First-principles data

the MnP-type NiSi (110) twin boundary with Ru in place of Si (solute coverage 1.47 atoms/nm²) was studied in PBEsol + Landauer transport (remark: the same calculation in r2SCAN missed its lab check on pure metals' clean boundaries; may not be converged), where its ΔRA relative to the clean boundary equals 0.47 fΩ m², its Sharvin-corrected specific resistance equals 1.62 fΩ m², its mean electron reflectance equals 50.0 % and its Landauer–Büttiker conductance per unit area equals 0.3084 ×10¹⁵ S/m².
A Ga atom (bonded to 4 O; 2.58 Å from the defect) at an O vacancy holding two H (charge +2; as one H on metal and a hydroxyl; the missing O was bonded to 2 In, 1 Ga and 1 Zn; nearest metals In at 2.0 Å, Zn at 2.1 Å, Ga at 2.3 Å, In at 2.8 Å and Zn at 3.2 Å) in InGaZnO4 with an amorphous structure was studied in r2SCAN (remark: such values missed their lab check; a learned potential made the glass; the sign means little, as η is near 1), where its ⁷¹Ga quadrupole coupling constant (C_Q) equals -19.0 MHz and its η (EFG) equals 0.97.
Within r²SCAN+rVV10, the etch step *Zn + *OH + HF(g) → *Zn-F + H2O(g) (HF turning OH into H2O) on hydroxylated wurtzite ZnO(0001), with 5.6 bridging OH per nm² (1.08 nm² surface cell) (remark: the polar slab has an unscreened field) is found to have a zero-point energy correction to the reaction energy, from separated reactants to separated products of 0.03 eV.
the gas-phase ion-pair formation e⁻ + WOF4(OMe2) → WF4(OMe2)⁺ + O⁻ + e⁻ was studied in B2GP-PLYP-D3(BJ)//ωB97X-D3(BJ) (remark: not checked against measurements), where its 0 K thermochemical limit for the reaction equals 13.38 eV.
Within ωB97M-V/C-PCM//B3LYP-D4, the aqueous cleavage of the Si-O bond of Si(OH)3-OB(OH)3⁻ (a cluster model of borosilicate glass) by water (helped by H3PO4) (3 added explicit waters, c(etchant) = 1 mol/L, along the associative path) (remark: this method missed its lab check) is found to have a ΔG‡ at 25 °C (maximum rise in G from the reactants or any prior minimum) of 87.5 kJ mol⁻¹ and a per-bond log10 TST rate (rate in s⁻¹) for 1 M etchant at T = 25 °C of -2.5.
Within LAK on r²SCAN geometries, an O vacancy holding one H (charge 0; as H on metal; the missing O was bonded to 3 Ga; nearest metals Ga at 1.8 Å, Ga at 1.9 Å, Ga at 2.3 Å, Zn at 3.1 Å and Zn at 3.2 Å) in amorphous gallium-zinc oxide (1:1 Ga:Zn) (remark: not checked against measurements; a learned potential made the glass; this form is never the stable one in HSE06) is found to have an overall ESR hyperfine broadening from In, Ga and H nuclei (standard deviation σ) of 71.2 mT, a standard deviation of the full EPR spectrum due to In, Ga and H hyperfine splittings excluding the largest-contributing nucleus of 25.6 mT and a participation ratio P of the spin distribution (~160-atom cell, whole cell = 1) of 0.043.
Within r²SCAN-D4//ωB97X-D3(BJ), gaseous MoCl4(PMe3) (name: tetrachloro(trimethylphosphine)molybdenum) (remark: the singlet is spin-contaminated, so the true gap is probably about twice this) is found to have a singlet–triplet splitting ΔE_ST (singlet minus triplet, no ZPE) of 0.38 eV.
Within transition-state theory on rev-vdW-DF2//r²SCAN+rVV10, (cyclopentadienyl)trimethoxohafnium adsorbed on amorphous HfO2 with 6.7 OH per nm² (1.19 nm² cell) (remark: not checked against measurements; one patch of a glass that a learned potential made) is found to have an activation energy of non-dissociative desorption at 250 °C (Arrhenius) of 2.16 eV, a base-10 logarithm of the rate constant for desorption of the intact molecule in s⁻¹ at 150 °C of -0.9, a base-10 logarithm of the rate constant for desorption of the intact molecule in s⁻¹ at 250 °C of 4.0, a base-10 logarithm of the rate constant for desorption of the intact molecule in s⁻¹ at 350 °C of 7.3 and a base-10 logarithm of the rate constant for desorption of the intact molecule in s⁻¹ at 450 °C of 9.7.
An O atom (bonded to 1 In, 2 Ga and 1 Zn; 3.05 Å from the defect) at an O vacancy holding one H (charge -1; as H on metal; the missing O was bonded to 2 In and 1 Ga; nearest metals In at 1.7 Å, In at 1.8 Å, In at 2.1 Å, In at 3.0 Å and In at 3.6 Å) in amorphous In-Ga-Zn oxide (In:Ga:Zn = 4:1:1) was studied in LAK on r²SCAN geometries (remark: such values missed their lab check; a learned potential made the glass; it may ionize in a larger cell; metals trap two of the electrons, and in HSE06 such forms are almost never as stable as charge +1), where its C_Q (e²qQ/h) of ¹⁷O equals 4.14 MHz.
A surface Rh atom (bonded to 9 Rh, and to O of the adsorbate; 0.1 Å above the adsorbate-free surface's top heavy atom; one of 6 alike) beside the adsorbed product of the step O2 → O* + O* (O2 dissociates at its O-O bond) on clean Rh(111) (at a coverage of 1.01/nm²) was studied in PBEsol ΔSCF on r²SCAN+rVV10 geometries (remark: the product may have lower forms), where its Rh 3d5/2 BE (vs. E_F, one-point calibration to experiment) equals 307.13 eV and its Rh 3d5/2 binding energy shift relative to the substrate peak equals -0.09 eV.
the gas-phase dissociative electron attachment e⁻ + iPr → C3H6 + H⁻ (parent molecule: isopropyl radical) was studied in CCSD(T)//ωB97X-D3(BJ) (remark: not checked against measurements), where its 0 K thermochemical limit for the reaction equals 0.78 eV.
Within r²SCAN-D4//ωB97X-D3(BJ), gaseous BN (name: boron mononitride) (remark: the singlet is spin-contaminated, so the true gap is probably about twice this) is found to have a singlet–triplet splitting ΔE_ST (singlet minus triplet, no ZPE) of 0.15 eV.
The reaction SiMe2(nBu)(NMe2) → C8H20NSi* + H* (by C-H scission; SiMe2(nBu)(NMe2) = butyl(dimethylamino)dimethylsilane) on clean Mo(110) (A = 1.12 nm², P = 10 Pa) was studied in transition-state theory on r²SCAN+rVV10 (remark: this method missed its lab check on sticking probabilities; assumes that the H is carried off; crowded by its periodic images), where its base-10 logarithm of the per-site net rate in s⁻¹ at 150 °C, assuming no competing reactions equals 4.3, its base-10 logarithm of the per-site net rate in s⁻¹ at 250 °C, assuming no competing reactions equals 4.3, its base-10 logarithm of the per-site net rate in s⁻¹ at 350 °C, assuming no competing reactions equals 4.2 and its base-10 logarithm of the per-site net rate in s⁻¹ at 450 °C, assuming no competing reactions equals 4.2.
Within HSE06, Sn-doped m-ZrO2 (P21/c), 25 cat% Sn (no applied stress, one SQS realization with cell contents Zr24Sn8O64) (remark: not checked against measurements) is found to have a pseudocubic lattice parameter, shortest axis of 5.103 angstrom, an intermediate pseudocubic lattice parameter of 5.149 angstrom and a maximum pseudocubic lattice parameter of 5.412 angstrom.
A surface In atom (bonded to 5 O, and to Cl of the adsorbate; 1.0 Å below the adsorbate-free surface's top heavy atom; one of 2 alike) beside reacted SiMe3Cl (split into C3H9Si (on O) and Cl (on In)) on bare (111) surface of cubic bixbyite In2O3 (at a coverage of 0.56/nm²) was studied in r²SCAN ΔSCF on r²SCAN+rVV10 geometries (remark: its lab check passed, but had no case like this; its calibration, in a metal, may not carry over; other products may be lower), where its In 3d5/2 binding energy (referenced to the vacuum level of the adsorbate-free surface, calibrated to one measured line) equals 449.58 eV.
the Ga(NH2) + H channel of gas-phase GaH(NH2) dissociation was studied in r²SCAN-D4//ωB97X-D3(BJ) (remark: not checked against measurements), where its BDE(0 K) equals 1.44 eV.
Within r2SCAN, Pd_Si in α-quartz SiO2 (total magnetic moment 1 μB for q = -1 and 0 μB for q = -2, metastable configuration at q = -1) (remark: a lower state was found; such energies were too low in their lab check) is found to have a vertical luminescence energy for conduction-band electron capture, initial defect charge -1 of 1.19 eV, a Franck-Condon photoionization energy for electron release from charge -2 of 3.45 eV, a vertical optical emission energy, defect to valence band, charge -2 before capture of 3.16 eV and a vertical photoionization energy for hole emission from charge state -1 of 5.42 eV.
Within ωB97M(2)//PBE0-D3(BJ), the gas-phase reaction InMe2(dmp) + H2O → InMe2(OH) + NMe2Pr (dmp: 3-dimethylaminopropyl) (remark: not checked against measurements) is found to have a reaction enthalpy change, ΔH_rxn (298 K) of 0.7 kJ mol⁻¹.
Within HSE06-D3(BJ) on r²SCAN+rVV10 geometries, one N2 molecule on freestanding O-doped porous monolayer h-BN (one N and the three adjacent atoms removed, O substituting for the 6 rim atoms) (remark: r2SCAN+rVV10 missed its lab check on the few such cases measured; partly strain, at r2SCAN+rVV10's lattice constant) is found to have a permeation TS energy (gas-phase reference) of 0.85 eV and a permeation barrier height E(TS) − E(physisorbed) of 0.99 eV.
Within r²SCAN with a full core hole, an O atom (neighbours Ga at 1.83 Å (which has 4 O), Zn at 1.92 Å (4 O), Zn at 1.95 Å (4 O)) in amorphous In-Ga-Zn oxide (In:Ga:Zn = 1:1:2) (defect-free, quenched sample 4, 1 eV broadening, energy scale calibrated to ZnO's measured peak) (remark: such values missed their lab check; a learned potential made the glass) is found to have an O K-edge onset energy (σ = 0.25 Mb) of 532.09 eV, a centre of gravity of the oxygen K-edge X-ray absorption spectrum over 528–548 eV of 538.42 eV and a X-ray energy at which the O K-edge absorption has its only peak of 535.1 eV.
aqueous-phase Si–N bond breaking by NH3 in silicon nitride modeled by the Si(NH2)2F-NHSiH3 cluster (3 added explicit waters, c(etchant) = 1 mol/L, along the associative path) was studied in r²SCAN-D4/SMD//B3LYP-D4 (remark: this method missed its lab check; the change with temperature is unreliable; probably overstates the barrier, as another protonated group would leave first; ωB97M-V's Si-N barriers are far below those from measured etch rates), where its per-bond log10 TST rate (rate in s⁻¹) for 1 M etchant at T = 80 °C equals -0.9.
Within r²SCAN+rVV10//rev-vdW-DF2, the reaction Al(N(CH3)2)2* + TiBr4* → Al(N(CH3)2)2Br* + TiBr3* on Al-terminated Al3Ti(110) (remark: the same calculation in rev-vdW-DF2 missed its lab check; may include the slab's own magnetism; the program warned about an electronic state) is found to have an activation barrier from reactants adsorbed at infinite separation of 0.45 eV.
Within ωB97M-V/SMD//B3LYP-D4, the third intermediate in the aqueous cleavage of the Si-N bond of Si(NH2)2F-NHSiH3 (a cluster model of silicon nitride) by acid hydrolysis with H3O⁺ (4 further explicit waters, etchant at 1 mol/L, associative path; at this point: adduct) is found to have a WBI(Si–N_leaving) of 0.45, an intrinsic atomic orbital (IAO) charge on the Si center of 1.84 e, a leaving-nitrogen IAO charge of -0.93 e and a bond order (Wiberg) of the new Si–O linkage of 0.73.
Within RPBE//r²SCAN+rVV10, the reaction O-H* + ZrCp(NMe2)3 → O-Zr(NMe2)3* + CpH (first ligand exchange) on hydroxylated monoclinic ZrO2(-111) surface with a bridging OH density of 4.5 nm⁻² (1.33 nm² surface cell) (remark: not checked against measurements) is found to have an energy of reaction between isolated reactants and isolated products of -0.39 eV, an energy of the adsorbed products relative to the separated reactants, before desorption of 0.09 eV and an E_des of the gaseous product of -0.48 eV.